Computed values

When HfOF2 in Pnma, No. 62 is calculated with r2SCANh, the volume is 12.6 Å³/atom.
We ran r2SCAN on Nb3Zn4Al3 in Cmmm, No. 65 and found that its volume is 15.4 Å³/atom.
We ran r2SCAN on TiMn2Pt3Sb3 in Amm2, No. 38 and found that its largest atomic magnetic moment is 4.27 Bohr magnetons, its saturation magnetisation μ_0M_s is 0.00 T, its absolute value of the spin polarization at EF is 0.0 % and its magnetic energy difference ΔE = E_other − EFM (lowest-energy other order) is -35 meV per magnetic atom.
We ran r2SCAN on AgCuB2Se4 in I-4, No. 82 and found that its enthalpy of formation is -0.13 eV atom⁻¹.
We ran HSE06 on CaSiF6 in R-3, No. 148 and found that its theoretical electronic band gap is 9.73 eV.
When SiB4N5 in Cm, No. 8 (no spin) is calculated with PBE, the theoretical min. direct gap is 3.58 eV.
We ran PBE on Na3AlAs2 in Ibam, No. 72 and found that its enthalpy of formation is -0.52 eV atom⁻¹.
When Fe4Cl13 in P-1, No. 2 is calculated with r2SCAN+rVV10, the D_calc is 2.72 g/cc, the decomposition energy ΔEd (compound minus competing phases) is 71 meV per atom and the crystal binding energy relative to isolated atoms is 3.19 eV atom⁻¹.
We ran r2SCAN on Ti2OsIr5B in P4/nmm, No. 129 and found that its shear modulus of elasticity is 176 GPa and its modulus of elasticity in tension is 446 GPa.
We ran r2SCAN on LiZrSe2 in P-3m1, No. 164 and found that its enthalpy of formation is -1.55 eV atom⁻¹.
When anti-Th3P4-type Gd4Bi3 is calculated with r2SCAN+rVV10, the volume is 29.8 Å³/atom.
We ran PBEsol+DMFT at 600 K with a fixed double counting, paramagnetic on ZrCo2Zn in Fm-3m, No. 225 (double counting: fixed, kelvin: 600) and found that its gap in the paramagnetic DMFT spectral function is 0.0 eV, its DMFT mass renormalization is 1.4, its electronic specific heat coefficient γ per formula unit from dynamical mean-field theory is 3.3 mJ/(mol K²), its DMFT long-time local moment along one axis in the paramagnetic state, maximum over sites is 0.1 Bohr magnetons and its maximum DMFT instantaneous local moment √⟨m_z²⟩ is 1.41 Bohr magnetons.